Calculated properties

| compound | case | method | remark | reaction energy with the products still adsorbed, referenced to the separated reactants [eV] |
|---|---|---|---|---|
| amorphous HfO2 with 6.7 OH/nm² | reaction HfCl4 → HfCl3* + Cl* at a full inhibitor layer of pivalic acid (bound by tBuCOOH + OH* → C5H9O2* + H2O; 3.3 per nm²), surface cell area 1.19 nm² | optB88-vdW//r²SCAN+rVV10 | not checked against measurements; a product has no bond to the surface, and might desorb; a surface atom is drawn up, over an unknown barrier; one patch of a glass that a learned potential made | -0.32 |
| bare TiN(100) | reaction [CH2O3S]H* + RuO4 → [CH2O3S]ORuO2(OH)* at a full inhibitor layer of methanesulfonic acid (bound by MeSO3H → CH3SO3* + ½ H2; 5.6 per nm²), 1.78 nm² cell | r²SCAN+rVV10 | not checked against measurements | -0.96 |